Relaxed structures from a DFT study of interstitial H in amorphous In-Sn-Zn oxide (In:Sn:Zn = 4:1:1)

They can include metastable forms and reference structures, such as a clean host or a free molecule. Learned potentials proposed many of the starting structures, and made any amorphous part.

A periodic cell (HIn40O90Sn10Zn10, charge -1), relaxed in r2SCAN:
151
Lattice="12.5152 0 0 0 12.5152 0 0 0 12.5152" pbc="T T T"
In 3.255 3.255 0.025
O 6.869 7.387 0.242
Sn 6.813 9.451 0.201
Zn 4.8 6.44 0.403
Sn 9.464 11.308 0.553
O 7.613 2.088 0.748
O 1.736 7.629 0.661
O 5.096 2.658 0.774
O 4.927 9.552 0.83
In 6.143 0.595 0.948
In 12.214 3.007 0.948
In 10.501 8.531 0.944
In 3.322 10.913 0.903
Zn 9.491 4.873 1
O 10.486 0.393 1.132
O 3.505 5.16 1.148
O 10.192 3.148 1.156
O 7.43 11.313 1.162
In 1.334 5.536 1.312
O 1.763 3.267 1.523
O 1.257 11.11 1.541
O 7.565 4.95 1.564
O 9.495 6.806 1.802
O 4.348 12.486 1.757
In 6.454 3.34 2.236
Sn 7.415 6.819 2.263
O 9.785 10.145 2.348
O 5.3 6.846 2.395
O 7.132 8.865 2.353
O 12.023 5.025 2.478
O 11.937 8.287 2.495
In 1.518 8.342 2.656
O 3.062 9.75 2.788
O 12.255 2.194 3.028
In 4.996 8.946 2.95
In 10.83 0.633 3.132
O 6.323 1.42 3.194
In 4.082 5.301 3.258
O 2.078 6.377 3.262
In 7.797 10.682 3.287
In 10.967 6.59 3.417
In 1.823 2.477 3.484
O 8.87 12.466 3.547
In 1.588 11.314 3.579
In 4.605 0.275 3.784
O 3.716 3.214 3.764
O 5.647 10.914 3.881
O 2.505 0.561 4.02
O 6.017 4.378 3.977
In 11.189 9.817 4.049
O 12.038 11.738 4.094
O 7.973 6.564 4.19
In 7.953 1.544 4.415
O 0.866 9.492 4.436
In 11.533 3.619 4.475
O 10.401 8.112 4.764
O 4.704 8.296 4.935
O 8.882 3.321 5.043
O 10.757 1.477 5.109
O 1.107 3.813 5.057
Zn 1.709 5.699 5.113
O 11.393 5.565 5.156
O 7.745 9.814 5.183
O 3.808 5.401 5.449
In 7.462 4.922 5.45
In 8.576 7.978 5.644
O 4.713 1.09 5.735
In 4.484 3.338 5.73
O 3.224 11.027 5.813
In 5.281 10.096 5.9
O 2.129 7.381 6.152
O 10.374 10.604 6.209
O 8.141 0.758 6.33
In 1.86 9.527 6.294
In 11.804 12.294 6.26
O 0.894 1.083 6.393
Sn 4.368 7.044 6.544
O 6.41 3.401 6.586
In 2.842 0.449 6.668
Sn 9.738 2.124 6.746
O 6.339 6.405 6.684
O 11.244 3.5 6.836
In 8.384 11.067 6.839
Zn 6.177 0.659 6.937
O 8.991 6.136 6.856
In 0.826 3.083 7.107
O 6.327 11.297 7.125
O 2.993 2.652 7.169
In 11.117 5.678 7.276
O 0.366 10.764 7.29
O 4.81 8.79 7.526
Zn 11.311 9.446 7.578
O 11.971 7.628 7.679
O 8.157 8.735 7.699
O 10.665 0.667 7.803
O 0.782 5.202 7.826
Sn 1.446 7.107 8.112
O 8.717 2.897 8.201
O 3.432 6.448 8.274
Sn 7.615 6.799 8.257
O 2.007 9.037 8.335
Sn 6.716 3.24 8.609
O 6.002 1.329 8.7
O 2.68 12.482 8.776
O 4.896 3.96 8.921
O 8.423 11.568 8.963
O 7.646 4.987 9.224
In 1.367 10.871 9.249
In 3.153 2.81 9.253
O 0.943 2.85 9.262
H 4.987 11.443 9.337
O 11.03 5.093 9.435
O 10.572 10.036 9.375
O 6.057 7.074 9.565
In 4.981 8.903 9.601
In 10.356 12.33 9.699
In 8.554 9.497 9.797
O 8.76 7.37 9.948
In 9.494 3.665 10.014
In 4.375 5.651 10.005
O 1.24 6.893 10.127
In 7.232 0.366 10.152
In 0.637 4.814 10.184
O 12.414 12.207 10.176
Sn 3.986 12.348 10.446
Zn -0.001 1.692 10.456
O 7.507 2.554 10.476
O 10.519 1.963 10.641
O 3.423 9.751 10.588
O 2.759 4.37 10.733
Zn 10.41 6.445 10.697
O 6.636 9.692 10.69
Zn 11.553 9.296 10.844
O 3.728 1.789 10.909
O 0.879 9.748 11.004
In 7.4 6.137 11.169
O 3.969 7.252 11.324
Sn 2.203 8.243 11.309
O 8.962 12.418 11.42
O 5.76 12.423 11.535
O 5.704 5.005 11.65
O 9.184 5.09 11.588
O 11.27 7.669 11.779
O 2.579 11.923 11.778
Zn 6.437 3.204 11.916
O 0.208 4.695 12.207
O 8.817 9.486 12.238
O 0.439 1.442 12.309
In 0.403 11.864 12.314
Zn 9.459 1.77 12.502
O 11.227 10.516 12.453

A periodic cell (HIn40O90Sn10Zn10, charge -1), relaxed in HSE06:
151
Lattice="12.5152 0 0 0 12.5152 0 0 0 12.5152" pbc="T T T"
In 3.269 3.273 0.029
Sn 6.833 9.444 0.215
O 6.9 7.391 0.25
Zn 4.804 6.426 0.409
Sn 9.467 11.311 0.552
O 1.731 7.624 0.651
O 7.615 2.096 0.755
O 5.106 2.67 0.766
O 4.953 9.567 0.836
In 6.164 0.598 0.944
In 12.241 3.009 0.948
In 3.352 10.921 0.92
Zn 9.473 4.886 0.971
In 10.493 8.533 0.961
O 10.231 3.186 1.109
O 10.413 0.407 1.178
O 3.507 5.147 1.171
O 7.441 11.315 1.162
In 1.357 5.539 1.31
O 1.782 3.226 1.517
O 1.292 11.131 1.523
O 7.57 4.956 1.584
O 9.501 6.81 1.828
O 4.393 12.476 1.762
In 6.465 3.336 2.228
Sn 7.42 6.821 2.272
O 9.794 10.146 2.349
O 5.309 6.853 2.393
O 7.134 8.865 2.355
O 12.1 5.068 2.463
O 11.951 8.298 2.492
In 1.53 8.336 2.647
O 3.068 9.738 2.774
O 12.244 2.201 3.039
In 5.004 8.947 2.957
In 10.815 0.628 3.154
O 6.316 1.432 3.207
In 4.108 5.304 3.266
O 2.119 6.394 3.263
In 7.805 10.677 3.287
In 11.004 6.581 3.4
In 1.82 2.477 3.483
In 1.568 11.321 3.554
O 8.861 12.459 3.586
In 4.61 0.267 3.788
O 3.685 3.242 3.806
O 5.648 10.908 3.899
O 2.507 0.553 3.971
O 6.016 4.375 3.953
In 11.191 9.811 4.044
O 12.027 11.735 4.098
O 7.924 6.579 4.206
In 7.927 1.524 4.437
O 0.876 9.509 4.418
In 11.539 3.58 4.508
O 10.427 8.1 4.75
O 4.708 8.305 4.945
O 10.752 1.489 5.116
O 8.824 3.289 5.079
O 1.095 3.82 5.069
O 11.214 5.489 5.12
Zn 1.783 5.684 5.105
O 7.806 9.81 5.167
In 7.437 4.922 5.444
O 3.835 5.412 5.457
In 8.605 7.971 5.633
O 4.689 1.079 5.743
In 4.46 3.333 5.75
O 3.208 11.025 5.84
In 5.241 10.101 5.91
O 2.136 7.383 6.149
O 10.382 10.609 6.223
O 8.137 0.752 6.344
In 1.839 9.526 6.283
In 11.805 12.293 6.274
O 0.899 1.081 6.396
O 6.37 3.425 6.596
Sn 4.372 7.054 6.552
In 2.833 0.44 6.693
Sn 9.723 2.122 6.75
O 6.324 6.399 6.695
In 8.387 11.063 6.823
Zn 6.164 0.643 6.949
O 11.244 3.481 6.854
O 8.981 6.153 6.861
In 0.821 3.078 7.119
O 6.334 11.282 7.093
O 2.985 2.651 7.192
In 11.106 5.665 7.257
O 0.367 10.769 7.293
O 4.802 8.791 7.535
O 11.97 7.605 7.643
Zn 11.319 9.442 7.591
O 8.146 8.73 7.69
O 10.654 0.667 7.797
O 0.771 5.199 7.808
Sn 1.439 7.094 8.092
O 8.71 2.923 8.189
Sn 7.602 6.805 8.244
O 3.426 6.44 8.264
O 1.966 9.021 8.304
Sn 6.715 3.251 8.605
O 6.029 1.337 8.703
O 2.696 12.447 8.779
O 4.902 3.951 8.96
O 8.421 11.569 8.955
O 7.628 5.001 9.208
In 1.391 10.844 9.25
In 3.143 2.844 9.266
O 0.941 2.864 9.273
O 11.029 5.103 9.43
O 10.558 10.027 9.385
H 4.985 11.438 9.38
O 6.048 7.083 9.558
In 4.995 8.909 9.602
In 10.364 12.314 9.687
In 8.538 9.503 9.771
O 8.734 7.385 9.933
In 9.493 3.676 9.999
In 4.377 5.661 10.001
O 1.234 6.885 10.105
In 7.265 0.392 10.15
In 0.633 4.82 10.185
O 12.421 12.189 10.161
Sn 4.001 12.384 10.448
Zn 12.494 1.685 10.455
O 7.517 2.571 10.465
O 3.396 9.684 10.543
O 10.502 1.969 10.612
O 2.769 4.38 10.739
Zn 10.384 6.464 10.678
O 6.644 9.679 10.706
O 3.679 1.794 10.906
Zn 11.543 9.32 10.876
O 0.883 9.733 10.998
In 7.39 6.16 11.151
O 3.948 7.219 11.342
Sn 2.195 8.216 11.298
O 8.985 12.406 11.408
O 5.781 12.49 11.518
O 5.716 5.022 11.647
O 9.16 5.101 11.56
O 11.228 7.683 11.786
O 2.623 11.88 11.767
Zn 6.453 3.22 11.912
O 0.263 4.672 12.204
O 0.386 1.41 12.313
O 8.825 9.497 12.258
In 0.438 11.848 12.289
Zn 9.477 1.78 12.504
O 11.24 10.546 12.473

A periodic cell (HIn40O90Sn10Zn10, charge +1), relaxed in r2SCAN:
151
Lattice="12.5152 0 0 0 12.5152 0 0 0 12.5152" pbc="T T T"
In 0.182 12.1 0.05
In 3.266 3.338 0.057
O 6.791 7.4 0.212
Sn 6.803 9.463 0.184
Zn 4.789 6.508 0.387
Sn 9.488 11.264 0.563
O 7.624 2.068 0.704
O 5.117 2.713 0.775
O 1.613 7.487 0.839
O 4.893 9.591 0.82
In 6.156 0.61 0.888
In 10.613 8.495 0.893
In 12.187 3.007 0.96
Zn 9.502 4.842 0.952
O 10.69 0.303 1.072
O 3.482 5.245 1.144
In 3.31 10.953 1.096
O 7.432 11.319 1.109
O 10.157 3.09 1.158
O 7.561 4.958 1.487
In 1.278 5.448 1.508
O 1.765 3.286 1.55
O 1.29 11.362 1.633
O 4.361 0.059 1.727
O 9.492 6.825 1.702
In 6.502 3.34 2.244
Sn 7.412 6.821 2.228
O 7.126 8.875 2.314
O 9.799 10.124 2.325
O 5.303 6.85 2.399
O 11.909 4.962 2.524
O 11.922 8.244 2.561
O 2.998 9.693 2.824
In 1.494 8.225 2.897
In 4.996 8.944 2.949
O 12.28 2.104 2.956
In 10.849 0.59 3.131
O 6.367 1.418 3.162
In 4.096 5.293 3.271
In 7.796 10.674 3.268
O 2.042 6.269 3.405
In 10.807 6.565 3.427
O 8.878 12.472 3.435
In 1.845 2.427 3.478
In 1.577 11.301 3.696
In 4.656 0.323 3.775
O 3.74 3.197 3.752
O 5.64 10.929 3.857
O 6.047 4.383 3.983
O 2.558 0.54 4.076
O 8.04 6.545 4.136
In 11.17 9.784 4.093
O 12.02 11.703 4.135
In 7.97 1.494 4.421
In 11.492 3.573 4.363
O 0.854 9.487 4.54
O 10.386 8.093 4.824
O 4.774 8.31 4.922
O 1.033 3.719 4.963
O 10.755 1.493 5.09
O 8.831 3.271 5.087
O 11.033 5.418 5.094
O 7.758 9.829 5.176
Zn 1.742 5.569 5.313
In 7.494 4.922 5.465
O 3.825 5.391 5.454
O 4.792 1.113 5.738
In 4.522 3.349 5.719
In 8.531 7.964 5.652
In 5.301 10.103 5.914
O 3.25 11.054 5.87
O 2.24 7.463 6.134
O 8.154 0.701 6.333
O 10.407 10.59 6.258
In 11.817 12.276 6.28
O 0.905 1.054 6.396
In 1.938 9.537 6.382
Sn 4.371 7.051 6.524
In 2.889 0.534 6.606
O 6.404 3.43 6.645
O 6.352 6.44 6.662
Sn 9.731 2.12 6.754
O 11.209 3.481 6.939
O 8.956 6.144 6.88
In 8.394 11.024 6.874
Zn 6.203 0.63 6.985
In 0.787 3.068 7.029
O 2.981 2.726 7.115
In 11.1 5.67 7.19
O 6.332 11.266 7.192
O 0.823 5.277 7.253
O 0.44 10.787 7.353
O 4.762 8.774 7.517
Zn 11.357 9.433 7.602
O 11.973 7.61 7.651
O 8.152 8.752 7.72
O 10.701 0.666 7.809
Sn 1.437 7.056 8.036
O 3.401 6.372 8.244
O 8.665 2.767 8.26
Sn 7.588 6.815 8.272
O 1.991 8.96 8.44
Sn 6.682 3.223 8.645
O 2.765 0.34 8.787
O 5.915 1.248 8.787
O 4.874 3.909 9.034
O 8.47 11.562 8.996
In 3.105 2.79 9.236
O 0.916 2.912 9.205
O 7.641 4.983 9.225
In 1.567 10.939 9.183
O 11.097 5.112 9.405
O 10.621 10.043 9.4
O 6.018 7.088 9.583
In 4.898 8.925 9.597
In 10.43 12.295 9.676
In 8.567 9.497 9.829
O 3.76 10.633 9.767
In 9.525 3.696 9.959
In 4.334 5.686 9.992
O 1.086 6.684 10.02
O 8.769 7.375 9.963
In 7.347 0.419 10.152
In 0.554 4.675 10.333
O 12.512 12.131 10.268
Zn 0.024 1.648 10.363
Sn 4.048 12.512 10.382
O 7.481 2.584 10.504
O 10.553 1.973 10.608
Zn 10.481 6.523 10.652
O 6.602 9.684 10.688
O 2.719 4.411 10.759
Zn 11.748 9.483 10.824
O 3.625 1.836 11.008
O 1.215 9.692 11.048
In 7.417 6.134 11.172
O 3.777 7.543 11.166
Sn 1.8 7.85 11.446
H 2.287 10.9 11.441
O 5.767 12.413 11.413
O 9.043 12.426 11.447
O 9.252 5.134 11.545
O 5.636 5.097 11.642
O 11.508 7.746 11.676
O 2.601 11.777 11.785
Zn 6.405 3.272 11.915
O 0.528 1.581 12.223
O 8.846 9.467 12.212
O 0.131 4.756 12.322
Zn 9.472 1.749 12.455
O 11.305 10.472 12.482

A periodic cell (HIn40O90Sn10Zn10, charge +1), relaxed in HSE06:
151
Lattice="12.5152 0 0 0 12.5152 0 0 0 12.5152" pbc="T T T"
In 3.277 3.343 0.057
In 0.157 12.098 0.064
O 6.817 7.395 0.226
Sn 6.814 9.45 0.203
Zn 4.819 6.482 0.407
Sn 9.481 11.261 0.56
O 7.618 2.065 0.706
O 5.123 2.713 0.751
O 1.625 7.472 0.812
O 4.914 9.6 0.837
In 6.167 0.605 0.871
Zn 9.458 4.835 0.929
In 10.584 8.491 0.907
In 12.203 3.018 0.969
O 10.661 0.294 1.092
O 10.18 3.109 1.117
In 3.327 10.953 1.114
O 7.437 11.317 1.108
O 3.503 5.23 1.168
O 1.786 3.267 1.545
O 7.548 4.958 1.518
In 1.314 5.441 1.508
O 1.296 11.356 1.619
O 4.4 0.04 1.731
O 9.494 6.814 1.742
In 6.479 3.334 2.239
Sn 7.414 6.819 2.248
O 7.13 8.873 2.319
O 9.802 10.125 2.325
O 5.309 6.862 2.41
O 11.972 4.962 2.539
O 11.933 8.246 2.545
O 3.003 9.683 2.813
In 1.499 8.23 2.867
O 12.286 2.1 2.954
In 5.006 8.948 2.966
In 10.842 0.595 3.139
O 6.36 1.432 3.179
In 4.11 5.304 3.291
In 7.804 10.674 3.267
O 2.057 6.29 3.397
In 10.86 6.555 3.416
O 8.874 12.479 3.439
In 1.856 2.42 3.472
In 1.548 11.311 3.67
In 4.665 0.311 3.78
O 3.722 3.22 3.782
O 5.645 10.922 3.88
O 2.562 0.522 4.03
O 6.037 4.391 3.959
In 11.168 9.78 4.085
O 12.002 11.703 4.14
O 7.983 6.564 4.162
In 7.969 1.495 4.418
In 11.534 3.568 4.365
O 0.859 9.501 4.514
O 10.406 8.08 4.798
O 4.771 8.325 4.94
O 1.052 3.701 4.973
O 10.753 1.526 5.076
O 8.783 3.265 5.111
O 11.008 5.392 5.076
O 7.832 9.834 5.155
Zn 1.76 5.569 5.312
In 7.459 4.926 5.458
O 3.833 5.404 5.465
In 8.562 7.966 5.642
O 4.759 1.105 5.74
In 4.49 3.347 5.737
In 5.257 10.11 5.936
O 3.234 11.051 5.91
O 2.244 7.475 6.145
O 8.168 0.707 6.322
O 10.416 10.593 6.268
In 11.816 12.279 6.289
O 0.909 1.05 6.404
In 1.908 9.539 6.37
Sn 4.369 7.062 6.537
In 2.882 0.524 6.635
O 6.361 3.458 6.646
Sn 9.729 2.136 6.741
O 6.334 6.432 6.678
O 11.221 3.478 6.936
O 8.957 6.161 6.874
In 8.401 11.031 6.853
Zn 6.21 0.635 6.964
In 0.791 3.066 7.042
O 2.976 2.715 7.15
O 6.348 11.268 7.143
O 0.825 5.281 7.24
In 11.101 5.662 7.173
O 0.436 10.792 7.355
O 4.764 8.773 7.537
O 11.974 7.595 7.641
Zn 11.355 9.431 7.62
O 8.146 8.748 7.709
O 10.684 0.671 7.793
Sn 1.434 7.055 8.03
O 8.675 2.825 8.227
O 3.395 6.374 8.245
Sn 7.583 6.821 8.254
O 1.96 8.961 8.42
Sn 6.691 3.239 8.63
O 2.766 0.293 8.798
O 5.975 1.277 8.753
O 8.464 11.563 8.988
O 4.885 3.894 9.074
O 0.923 2.925 9.222
O 7.625 5.001 9.209
In 1.561 10.922 9.184
In 3.109 2.804 9.258
O 11.102 5.106 9.411
O 10.608 10.04 9.415
O 6.019 7.095 9.573
In 4.914 8.928 9.61
In 10.424 12.29 9.663
In 8.554 9.502 9.81
O 3.762 10.614 9.797
In 9.525 3.697 9.949
O 8.751 7.388 9.945
In 4.346 5.689 9.982
O 1.092 6.688 10.019
In 7.351 0.435 10.136
In 0.56 4.687 10.339
O 12.501 12.119 10.264
Zn 0.01 1.643 10.366
Sn 4.012 12.488 10.412
O 7.502 2.593 10.486
O 10.535 1.965 10.576
Zn 10.455 6.525 10.637
O 6.612 9.669 10.709
O 2.737 4.416 10.768
Zn 11.735 9.476 10.851
O 3.576 1.811 11.009
O 1.214 9.669 11.037
In 7.408 6.162 11.147
O 3.786 7.544 11.148
Sn 1.83 7.847 11.431
O 5.759 12.45 11.383
O 9.041 12.415 11.44
O 9.217 5.134 11.523
H 2.271 10.877 11.46
O 5.65 5.112 11.635
O 11.448 7.747 11.693
O 2.602 11.741 11.806
Zn 6.429 3.283 11.905
O 0.479 1.563 12.235
O 8.842 9.469 12.233
O 0.184 4.741 12.327
Zn 9.481 1.742 12.452
O 11.297 10.482 12.496

A periodic cell (HIn40O90Sn10Zn10, charge +1), relaxed in r2SCAN:
151
Lattice="12.5152 0 0 0 12.5152 0 0 0 12.5152" pbc="T T T"
In 3.266 3.36 0.057
O 6.796 7.402 0.232
Sn 6.844 9.469 0.247
Zn 4.792 6.527 0.406
Sn 9.523 11.287 0.56
O 7.605 2.064 0.715
O 5.101 2.713 0.806
O 1.603 7.471 0.812
O 4.91 9.567 0.804
In 6.141 0.595 0.914
In 12.179 2.967 0.936
In 10.605 8.506 0.906
In 3.27 10.905 0.919
Zn 9.508 4.863 0.97
O 10.635 0.353 1.086
O 3.478 5.263 1.148
O 7.457 11.325 1.137
O 10.155 3.114 1.17
O 1.759 3.289 1.537
O 7.559 4.971 1.498
In 1.259 5.438 1.507
O 1.257 11.263 1.568
O 9.485 6.833 1.733
O 4.359 12.469 1.718
In 6.513 3.336 2.238
Sn 7.404 6.823 2.255
O 7.13 8.881 2.346
O 9.816 10.142 2.34
O 5.293 6.877 2.427
O 11.911 4.968 2.541
O 11.918 8.238 2.555
In 1.494 8.239 2.84
O 2.999 9.698 2.777
O 12.289 2.089 2.934
In 4.984 8.979 2.968
In 10.837 0.592 3.137
O 6.333 1.406 3.164
In 4.095 5.293 3.261
In 7.807 10.689 3.286
O 2.03 6.284 3.397
In 10.819 6.57 3.442
In 1.845 2.414 3.459
O 8.873 12.481 3.491
In 1.548 11.322 3.592
In 4.633 0.276 3.761
O 3.726 3.207 3.751
O 5.646 10.909 3.911
O 6.044 4.387 3.973
O 2.545 0.523 4.059
In 11.15 9.796 4.087
O 8.022 6.561 4.166
O 12.018 11.716 4.154
In 11.492 3.567 4.33
In 7.926 1.501 4.435
O 0.832 9.51 4.473
O 1.026 3.692 4.948
O 10.419 8.09 4.853
O 4.796 8.33 4.974
O 10.785 1.521 5.093
O 8.813 3.267 5.087
O 10.991 5.391 5.097
O 7.837 9.849 5.184
Zn 1.73 5.553 5.268
O 3.81 5.4 5.444
In 7.487 4.927 5.466
O 4.784 1.088 5.73
In 4.513 3.338 5.708
In 8.553 7.974 5.669
O 3.237 11.037 5.943
In 5.244 10.113 5.977
O 2.23 7.511 6.137
O 8.152 0.702 6.341
In 1.817 9.576 6.306
O 10.448 10.587 6.284
In 11.841 12.257 6.318
O 0.924 1.019 6.434
Sn 4.372 7.038 6.525
O 6.39 3.455 6.629
In 2.909 0.52 6.664
Sn 9.735 2.126 6.745
O 6.342 6.46 6.695
O 8.959 6.157 6.897
In 8.412 11.045 6.875
Zn 6.197 0.608 6.98
In 0.785 3.047 7.014
O 11.214 3.475 6.975
O 2.981 2.722 7.107
O 0.812 5.265 7.173
In 11.091 5.653 7.188
O 6.339 11.241 7.209
O 0.484 10.749 7.479
O 12.031 7.632 7.644
O 4.605 8.77 7.632
Zn 11.36 9.443 7.648
O 8.127 8.754 7.737
O 10.684 0.661 7.803
Sn 1.441 6.989 7.995
O 8.67 2.814 8.236
O 3.385 6.329 8.221
H 3.163 8.892 8.183
Sn 7.595 6.819 8.296
O 2.171 8.94 8.418
Sn 6.683 3.235 8.631
O 5.96 1.285 8.747
O 2.788 0.388 8.848
O 4.876 3.941 9.01
O 8.456 11.571 8.99
In 3.122 2.795 9.231
O 0.928 2.933 9.191
O 7.632 4.996 9.242
O 11.095 5.124 9.401
O 10.589 10.047 9.399
In 1.641 10.998 9.361
O 6.023 7.106 9.613
In 4.995 8.961 9.748
O 3.837 10.657 9.743
In 10.4 12.317 9.687
In 8.571 9.505 9.832
In 9.512 3.699 9.963
In 4.331 5.697 9.998
O 1.085 6.677 9.976
O 8.764 7.381 9.986
In 7.317 0.424 10.15
O 12.48 12.172 10.214
Zn 12.51 1.681 10.335
In 0.549 4.673 10.344
Sn 3.976 0.007 10.522
O 7.475 2.599 10.504
O 10.535 1.984 10.608
Zn 10.469 6.51 10.671
O 2.709 4.439 10.759
Zn 11.676 9.44 10.825
O 6.666 9.73 10.752
O 1.102 9.607 10.917
O 3.741 1.93 11.009
In 7.416 6.119 11.202
O 3.76 7.564 11.155
Sn 1.771 7.843 11.423
O 5.762 12.423 11.435
O 9.02 12.426 11.439
O 9.25 5.129 11.556
O 5.619 5.1 11.654
O 11.494 7.716 11.705
O 2.518 11.844 11.731
Zn 6.35 3.237 11.898
O 0.526 1.584 12.184
O 0.108 4.75 12.326
O 8.877 9.464 12.254
In 0.348 12.05 12.411
Zn 9.454 1.754 12.487
O 11.324 10.507 12.46

A periodic cell (HIn40O90Sn10Zn10, charge +1), relaxed in HSE06:
151
Lattice="12.5152 0 0 0 12.5152 0 0 0 12.5152" pbc="T T T"
In 3.279 3.367 0.054
O 6.826 7.397 0.247
Sn 6.859 9.458 0.261
Zn 4.83 6.495 0.433
Sn 9.518 11.289 0.552
O 7.596 2.067 0.719
O 5.109 2.719 0.783
O 1.609 7.459 0.778
O 4.936 9.57 0.82
In 6.155 0.592 0.896
In 12.197 2.962 0.94
Zn 9.47 4.865 0.946
In 10.576 8.505 0.926
In 3.301 10.903 0.953
O 10.539 0.369 1.131
O 10.184 3.146 1.125
O 7.461 11.322 1.136
O 3.495 5.25 1.17
O 1.778 3.269 1.528
O 7.549 4.968 1.535
In 1.29 5.43 1.502
O 1.272 11.232 1.559
O 4.402 12.459 1.727
O 9.49 6.823 1.775
In 6.489 3.33 2.24
Sn 7.413 6.82 2.276
O 9.826 10.141 2.337
O 5.305 6.882 2.439
O 7.138 8.876 2.352
O 11.931 8.238 2.54
O 11.972 4.971 2.562
In 1.501 8.246 2.804
O 3.015 9.679 2.772
O 12.295 2.081 2.931
In 4.999 8.975 2.983
In 10.822 0.596 3.154
O 6.332 1.419 3.183
In 4.103 5.304 3.28
In 7.815 10.686 3.282
In 1.854 2.408 3.449
O 2.044 6.304 3.385
In 10.871 6.561 3.436
O 8.867 12.47 3.534
In 1.52 11.332 3.571
In 4.645 0.263 3.768
O 3.705 3.231 3.779
O 5.65 10.898 3.93
O 2.551 0.508 4.005
O 6.029 4.392 3.957
In 11.15 9.793 4.077
O 7.97 6.576 4.195
O 12.001 11.717 4.162
In 11.533 3.566 4.322
In 7.924 1.499 4.442
O 0.842 9.523 4.447
O 10.442 8.079 4.831
O 1.041 3.672 4.959
O 4.79 8.339 4.993
O 10.775 1.566 5.077
O 8.76 3.262 5.118
O 10.973 5.366 5.084
O 7.916 9.85 5.162
Zn 1.743 5.548 5.261
In 7.45 4.929 5.462
O 3.812 5.413 5.453
O 4.751 1.081 5.735
In 4.48 3.336 5.724
In 8.585 7.974 5.66
In 5.202 10.117 5.993
O 3.219 11.037 5.974
O 2.228 7.518 6.147
O 8.16 0.713 6.343
In 1.805 9.569 6.287
O 10.458 10.591 6.296
In 11.842 12.253 6.33
O 0.925 1.013 6.441
Sn 4.368 7.045 6.536
O 6.343 3.481 6.638
In 2.901 0.515 6.692
Sn 9.732 2.143 6.738
O 6.323 6.45 6.708
In 8.419 11.06 6.847
O 8.961 6.175 6.894
Zn 6.198 0.612 6.97
In 0.783 3.043 7.027
O 11.222 3.473 6.987
O 2.973 2.714 7.14
O 0.812 5.267 7.164
In 11.09 5.642 7.176
O 6.352 11.242 7.155
O 0.487 10.736 7.466
O 12.032 7.617 7.641
O 4.597 8.769 7.645
O 8.116 8.748 7.722
Zn 11.357 9.439 7.665
O 10.672 0.664 7.787
Sn 1.436 6.985 7.989
O 8.673 2.861 8.213
O 3.379 6.33 8.219
H 3.153 8.885 8.179
Sn 7.588 6.824 8.277
O 2.166 8.933 8.405
Sn 6.688 3.249 8.624
O 6.002 1.304 8.729
O 2.787 0.345 8.853
O 8.449 11.575 8.973
O 4.884 3.925 9.056
O 0.931 2.948 9.209
O 7.614 5.013 9.224
In 3.118 2.814 9.252
In 1.638 10.975 9.336
O 11.097 5.123 9.408
O 10.573 10.045 9.412
O 6.02 7.114 9.6
In 10.398 12.314 9.676
In 4.996 8.963 9.755
In 8.551 9.516 9.799
O 3.831 10.645 9.77
In 9.512 3.699 9.955
In 4.341 5.702 9.99
O 1.091 6.684 9.975
O 8.745 7.399 9.964
In 7.326 0.44 10.138
O 12.487 12.156 10.192
Zn 12.498 1.673 10.341
In 0.553 4.687 10.35
O 7.49 2.608 10.489
Sn 3.952 12.509 10.538
O 10.521 1.976 10.575
Zn 10.441 6.517 10.656
O 2.725 4.452 10.767
O 6.672 9.708 10.767
Zn 11.656 9.442 10.854
O 1.094 9.593 10.897
O 3.667 1.904 11.012
O 3.764 7.575 11.127
In 7.406 6.152 11.172
Sn 1.799 7.852 11.403
O 9.02 12.411 11.42
O 5.755 12.462 11.407
O 9.213 5.135 11.532
O 5.634 5.12 11.648
O 11.429 7.725 11.723
O 2.541 11.818 11.769
Zn 6.386 3.257 11.899
O 0.467 1.538 12.201
O 0.155 4.727 12.33
O 8.879 9.469 12.277
In 0.393 12.012 12.384
Zn 9.458 1.751 12.498
O 11.326 10.543 12.467
